1. Br_S-doped wurtzite CdS (P63mc, 1.39% of S sites, 2.8×10²⁰ cm⁻³), periodic array of neutral dopants, at the undoped r2SCAN+rVV10 lattice, no spin-orbit coupling: LAK on r²SCAN geometries (remark: the same calculation in HSE06 missed its lab check) rise of the absorption edge (undoped host with as many electrons in rigid bands) 0.715 eV, optical effective mass (undoped host with as many electrons in rigid bands) 0.317 m_e, unscreened plasma energy (undoped host with as many electrons in rigid bands) 1.10 eV
2. CdTe (space group F-43m) doped with 4.5×10²⁰ cm⁻³ Br occupying 3.12% of the Te sublattice, periodic array of neutral dopants, at the undoped r2SCAN+rVV10 lattice, no spin-orbit coupling: HSE06 on r²SCAN geometries (remark: this method missed its lab check) rise of the absorption edge (undoped host with as many electrons in rigid bands) 1.142 eV, optical effective mass (undoped host with as many electrons in rigid bands) 0.342 m_e, unscreened plasma energy (undoped host with as many electrons in rigid bands) 1.35 eV
3. InN:Si (P63mc, [Si] = 2.0×10²¹ cm⁻³, 6.25% of In sites), periodic array of neutral dopants, at the undoped r2SCAN lattice, no spin-orbit coupling: LAK on r²SCAN geometries (remark: the same calculation in HSE06 missed its lab check) rise of the absorption edge (undoped host with as many electrons in rigid bands) 2.276 eV, optical effective mass (undoped host with as many electrons in rigid bands) 0.556 m_e, unscreened plasma energy (undoped host with as many electrons in rigid bands) 2.23 eV
4. MgZnO2 (Pmc21) with Sb on 6.25% of the Zn sites (1.3×10²¹ cm⁻³), ordered alloy, periodic array of neutral dopants, at the undoped r2SCAN lattice, site symmetry m, no spin-orbit coupling: LAK on r²SCAN geometries (remark: the same calculation in HSE06 missed its lab check; another form is close in energy, and other methods may prefer it) rise of the absorption edge (undoped host with as many electrons in rigid bands) 1.094 eV, optical effective mass (undoped host with as many electrons in rigid bands) 0.505 m_e, unscreened plasma energy (undoped host with as many electrons in rigid bands) 1.90 eV
5. ZnO:Tl (P63mc, [Tl] = 2.6×10²¹ cm⁻³, 6.25% of Zn sites), periodic array of neutral dopants, at the undoped r2SCAN lattice, no spin-orbit coupling: LAK on r²SCAN geometries (remark: the same calculation in HSE06 missed its lab check) rise of the absorption edge (undoped host with as many electrons in rigid bands) 1.965 eV, optical effective mass (undoped host with as many electrons in rigid bands) 0.579 m_e, unscreened plasma energy (undoped host with as many electrons in rigid bands) 2.51 eV
6. ZnSe (F-43m) with Na on 6.25% of the Zn sites (1.4×10²¹ cm⁻³), periodic array of neutral dopants, at the undoped r2SCAN lattice, no spin-orbit coupling: TASK on r²SCAN geometries (remark: the same calculation in HSE06 missed its lab check) rise of the absorption edge (undoped host with as many holes in rigid bands) 0.425 eV, optical effective mass (undoped host with as many holes in rigid bands) 0.716 m_e, unscreened plasma energy (undoped host with as many holes in rigid bands) 1.63 eV
7. InSb (space group F-43m) doped with 9.0×10²⁰ cm⁻³ Si occupying 6.25% of the Sb sublattice, periodic array of neutral dopants, at the undoped r2SCAN+rVV10 lattice, no spin-orbit coupling: HSE06 on r²SCAN geometries (remark: this method missed its lab check) rise of the absorption edge (undoped host with as many holes in rigid bands) 0.608 eV, optical effective mass (undoped host with as many holes in rigid bands) 0.393 m_e, unscreened plasma energy (undoped host with as many holes in rigid bands) 1.78 eV
8. γ-InSe (R3m) with Si on 3.12% of the In sites (5.3×10²⁰ cm⁻³), bulk layered crystal, periodic array of neutral dopants, site beside 3 Se and 1 In (in its layer's upper half, along z), at the undoped r2SCAN+rVV10 lattice, site symmetry 3m, no spin-orbit coupling: r²SCAN on r²SCAN+rVV10 geometries (remark: the same calculation in HSE06 missed its lab check; another form is close in energy, and other methods may prefer it; the sampled k-points may miss some valleys) rise of the absorption edge (undoped host with as many electrons in jellium) 0.875 eV, optical effective mass (undoped host with as many electrons in jellium) 0.344 m_e, unscreened plasma energy (undoped host with as many electrons in jellium) 1.46 eV
9. Cu-doped ZnSe (F-43m, 6.25% of Zn sites substituted, 1.4×10²¹ cm⁻³), periodic array of neutral dopants, at the undoped r2SCAN lattice, no spin-orbit coupling: r²SCAN (remark: the same calculation in HSE06 missed its lab check) rise of the absorption edge (undoped host with as many holes in rigid bands) 0.428 eV, optical effective mass (undoped host with as many holes in rigid bands) 0.717 m_e, unscreened plasma energy (undoped host with as many holes in rigid bands) 1.63 eV